Formula & Method & Remark & Result \\
\hline
decomposition of adsorbed CH3C(C)OH to adsorbed CH3CC and adsorbed OH on the Ru(0001) surface & optB88-vdW//rev-vdW-DF2 & the same calculation in rev-vdW-DF2 missed its lab check & activation energy from the adsorbed reactant 0.59 eV \\
decomposition of surface-bound BHF2 to surface-bound BF2 and hydrogen adatom on Mo(321) & rev-vdW-DF2 & this method missed its lab check & activation energy from the adsorbed reactant 0.21 eV; transition-state energy relative to the gas-phase reactant -0.98 eV \\